Calculated properties

When a gain peak (mostly the symmetric N-H stretch of weakly hydrogen-bonded NH2 bonded to Si; the lower in wavenumber of 2 such) in the infrared difference spectrum (after less before, reacting groups only, field normal to the surface, 20 cm-1 line width) of the step N-H* + Hf(MeCp)2Me(OMe) → N-Hf(MeCp)2(OMe)* + CH4 on β-Si3N4(0001) with 6.0 NH2 and 6.0 NH per nm² (1.5 nm² cell) is calculated with r2SCAN+rVV10 (remark: not checked against measurements; the product may have lower forms), the increase in infrared intensity per cell (equivalent single line of the same height) is 6.7 km/mol. We ran HSE06+rVV10 on r2SCAN+rVV10 geometries on single rhenium adatom on a suspended hexagonal SiO2 bilayer without defects (adsorbed state, 84-atom supercell of the sheet) and found that its HOMO energy referenced to vacuum at the atom-bearing face is -4.91 eV and its LUMO energy referenced to vacuum at the atom-bearing face is -2.32 eV.